r2SCAN meta-GGA run on Ga-Zn-O in the amorphous phase (Ga:Zn at. ratio 1:5), Ga atom (bonded to 4 O; 3.80 Å from the defect) at an O vacancy holding one H (charge +1; as H on metal; the missing O was bonded to 1 Ga and 2 Zn; nearest metals Zn at 1.7 Å, Zn at 1.8 Å, Ga at 2.9 Å, Zn at 3.0 Å and Zn at 3.5 Å) (remark: such values missed their lab check; a learned potential made the glass) finished: ⁷¹Ga C_Q = 22.5 MHz, EFG asymmetry parameter η = 0.61
HSE06 on r2SCAN geometries run on amorphous mixed oxide of indium, gallium and zinc in the atomic proportions 3:2:1, O atom (bonded to 3 In and 1 Ga; 2.69 Å from the defect) at an O vacancy holding one H (charge -1; as H on metal; the missing O was bonded to 2 In and 1 Ga; nearest metals In at 1.9 Å, In at 2.1 Å, Ga at 2.4 Å, Ga at 3.3 Å and Ga at 3.4 Å) (remark: such values missed their lab check; a learned potential made the glass; it may ionize in a larger cell; metals trap two of the electrons, and in HSE06 such forms are almost never as stable as charge +1) finished: ¹⁷O quadrupolar coupling constant C_Q = -1.58 MHz
binary-encounter-Bethe (BEB) theory on G0W0 levels//ωB97X-D3(BJ) run on gaseous SiBr(OMe)3, name: bromotrimethoxysilane (remark: this method missed its lab check) finished: peak electron-impact total ionization cross section (TICS) = 20.6 Å²
B2GP-PLYP-D3(BJ)//ωB97X-D3(BJ) run on gas-phase ion-pair formation e⁻ + Co(CO)(NO)(thf) → Co(NO)(thf)⁻ (as loosely held pieces) + CO⁺ + e⁻, thf: tetrahydrofuran (remark: not checked against measurements) finished: thermochemical threshold at 0 K = 15.24 eV